{"formula": "triclinic NaCeCl4", "sg": "P-1", "xc": "r2SCAN+U", "separation of the two highest valence bands in the VBM spin channel [eV]": 0.06, "absolute energy difference between the majority- and minority-spin VBMs [eV]": 1.82}
{"formula": "cubic PdCuZnIn", "sg": "F-43m", "xc": "r2SCAN", "partial DOS of Pd 4d states at EF per eV and Pd atom": 0.18, "partial DOS of Cu 3d states at EF per eV and Cu atom": 0.071, "partial DOS of Zn 3d states at EF per eV and Zn atom": 0.007, "partial DOS of In 5s states at EF per eV and In atom": 0.071, "partial DOS of In 5p states at EF per eV and In atom": 0.42}
{"formula": "monoclinic Rb6I2BrCl3", "sg": "C2/m", "xc": "r2SCAN+rVV10", "n(Rb 4p) per atom summed over filled states": 6.0, "centre of gravity of the occupied Rb 4p states with respect to the top of the valence band [eV]": -9.35, "n(I 5p) per atom summed over filled states": 5.7, "centre of gravity of the occupied I 5p states with respect to the top of the valence band [eV]": -0.44, "n(Br 4p) per atom summed over filled states": 5.8, "centre of gravity of the occupied Br 4p states with respect to the top of the valence band [eV]": -0.90}
{"formula": "orthorhombic VMoAs2", "sg": "Pmc21", "xc": "r2SCAN", "distance between the nearest vanadium and arsenic atoms [angstrom]": 2.46, "distance between the nearest molybdenum and arsenic atoms [angstrom]": 2.50}
{"formula": "Cu12GaAl3", "sg": "P4/mmm", "xc": "r2SCAN", "n(Al 3p) per atom summed over filled states": 2.7, "centroid of the occupied Al 3p PDOS (EF = 0) [eV]": -4.14}
{"formula": "Ca2RuAgN", "sg": "P4/mmm", "xc": "r2SCAN", "n(Ru 4d) per atom summed over filled states": 7.2, "centroid of the occupied Ru 4d PDOS (EF = 0) [eV]": -2.01, "n(Ag 4d) per atom summed over filled states": 9.9, "centroid of the occupied Ag 4d PDOS (EF = 0) [eV]": -4.88, "n(N 2p) per atom summed over filled states": 4.3, "centroid of the occupied N 2p PDOS (EF = 0) [eV]": -4.55}
{"formula": "hexagonal CaAu3In2", "sg": "P6/mmm", "xc": "r2SCAN", "D(EF) with spin-orbit interaction [per eV per atom]": 0.28}
{"formula": "rhombohedral PbCd2NpO6", "sg": "R3", "xc": "r2SCAN+U", "mean atomic volume [Å3/atom]": 15.1}
{"formula": "triclinic Ni4Mo4O17(O2)", "sg": "P1", "xc": "r2SCAN+U", "hole effective mass at 34° from the normal to the ac plane [m0]": 23, "valence-band hole effective mass at an angle of 32° to a [m0]": 46}
{"formula": "V2NiAu", "sg": "P4/mmm", "xc": "r2SCAN", "distance between the nearest nickel and gold atoms [angstrom]": 2.61, "dNN(V–V) [angstrom]": 2.61}
{"formula": "monoclinic Ag2Mn2AlS6", "sg": "C2/m", "xc": "r2SCAN", "average Bader volume of Ag [Å3]": 18.5, "average Bader volume of Mn [Å3]": 9.7, "average Bader volume of Al [Å3]": 4.5, "average Bader volume of S [Å3]": 23.7}
{"formula": "tetragonal ScCo2Ge2", "sg": "I4/mmm", "xc": "r2SCAN", "distance between the nearest cobalt and germanium atoms [angstrom]": 2.29, "distance between the nearest scandium and germanium atoms [angstrom]": 2.97}
{"formula": "monoclinic Cs2Zn4V4O15", "sg": "C2/c", "xc": "r2SCAN", "electron band mass [m0]": 18.00}
{"formula": "orthorhombic Hf3RhC", "sg": "Cmcm", "xc": "r2SCAN", "unscreened plasma frequency [eV]": 2.73, "rms electron group velocity at EF [×10⁵ m/s]": 2.20, "electrical resistivity times electron MFP [×10⁻¹⁶ Ω m²]": 16.2, "min. plasma freq. [eV]": 2.02, "largest principal value of ωp [eV]": 3.47, "ρ × λ (best axis) [×10⁻¹⁶ Ω m²]": 11.0}
{"formula": "rhombohedral MgZr3Rh4", "sg": "R-3m", "xc": "r2SCAN", "remark": "elastically unstable", "C11 [GPa]": 217, "C12 [GPa]": 148, "C13 [GPa]": 120, "C33 [GPa]": 244, "C44 [GPa]": 3.9, "C14 [GPa]": -28.6}
{"formula": "hexagonal Sc3AgAl3Sn2", "sg": "P-62m", "xc": "r2SCAN", "mean atomic volume [Å3/atom]": 20.1}
{"formula": "monoclinic Pd6Cu2Sn", "sg": "C2/m", "xc": "r2SCAN", "real dielectric function ε1(633 nm)": -12, "imaginary part of the relative permittivity at 633 nm": 20}
{"formula": "K2BaCdBiSb", "sg": "Pmc21", "xc": "HSE06", "calculated energy gap [eV]": 0.43}
{"formula": "orthorhombic Cu2AsS3", "sg": "Cmc21", "xc": "r2SCAN", "mean atomic volume [Å3/atom]": 19.7}
{"formula": "Zr3ZnC", "sg": "Cmmm", "xc": "r2SCAN", "real dielectric function ε1(633 nm)": 0.61, "imaginary part of the relative permittivity at 633 nm": 19}
{"formula": "monoclinic Sc6GaAs2S3", "sg": "C2/m", "xc": "r2SCAN", "colour parameter L*": 68, "a*": 0.00, "CIELAB b*": 7, "metric chroma C*ab": 7}
{"formula": "Y2TiIr3Si4", "sg": "P-4m2", "xc": "r2SCAN", "reflectance dip wavelength [nm]": 490, "dip reflectivity R_dip [%]": 39}
{"formula": "orthorhombic Y4NiSe3", "sg": "Cmmm", "xc": "r2SCAN", "n(Y 4d) per atom summed over filled states": 2.1, "centroid of the occupied Y 4d PDOS (EF = 0) [eV]": -2.88, "n(Ni 3d) per atom summed over filled states": 8.9, "centroid of the occupied Ni 3d PDOS (EF = 0) [eV]": -2.00, "n(Se 4p) per atom summed over filled states": 4.7, "centroid of the occupied Se 4p PDOS (EF = 0) [eV]": -4.63}
{"formula": "C16H12Cu2HgI4N2S", "sg": "C2/c", "xc": "r2SCAN+rVV10", "distance between the nearest hydrogen and carbon atoms [angstrom]": 1.08, "distance between the nearest nitrogen and carbon atoms [angstrom]": 1.16, "dNN(C–C) [angstrom]": 1.38, "distance between the nearest carbon and sulfur atoms [angstrom]": 1.84, "distance between the nearest nitrogen and copper atoms [angstrom]": 1.89, "distance between the nearest copper and iodine atoms [angstrom]": 2.63}
{"formula": "monoclinic (NH4)3(HSO4)(SO4)", "sg": "C2", "xc": "HSE06", "calculated minimum direct band gap [eV]": 7.00, "calculated Eg (with SOC) [eV]": 6.98}
{"formula": "zavaritskite (BiOF)", "xc": "r2SCAN+SOC", "valence-band spin splitting [meV]": 0.00, "valence-band spin-splitting strength αv [eV Å]": 0.00, "spin-orbit-induced spin splitting in the conduction band [meV]": 0.00, "spin-splitting coefficient αCB [eV Å]": 0.00}
{"formula": "monoclinic Sc4Ag3In2", "sg": "C2/m", "xc": "r2SCAN", "colour parameter L*": 77, "a*": 0.00, "CIELAB b*": 5, "metric chroma C*ab": 5}
{"formula": "SrCaAs2O7", "sg": "P-1", "xc": "r2SCAN", "zz component of the Sr electric-field-gradient tensor in its principal axis system [×10²¹ V/m²]": -7.89, "asymmetry parameter η of the Sr EFG tensor": 0.92, "Sr NQCC (absolute value) [MHz]": 58.2, "highest-frequency Sr NQR line [MHz]": 9.00, "zz component of the Ca electric-field-gradient tensor in its principal axis system [×10²¹ V/m²]": -2.84, "asymmetry parameter η of the Ca EFG tensor": 0.98}
{"formula": "orthorhombic EuAuAl", "sg": "Pnma", "xc": "r2SCAN", "Al NQCC (absolute value) [MHz]": 3.24, "highest-frequency Al NQR line [MHz]": 0.893}
{"formula": "tetragonal ZrTi2Fe", "sg": "P4/mmm", "xc": "r2SCAN", "magnetization [T]": 0.012, "spin polarization at the Fermi level [%]": 2}
{"formula": "LaNiRhSb2", "sg": "P4/nmm", "case": "121Sb Mössbauer spectrum", "xc": "r2SCAN", "site-averaged isomer shift δIS (rel. to InSb) [mm/s]": 1.21}
{"formula": "tetragonal Mg5Pd4In4", "sg": "I4/m", "xc": "r2SCAN", "enthalpy of formation [eV/atom]": -0.47}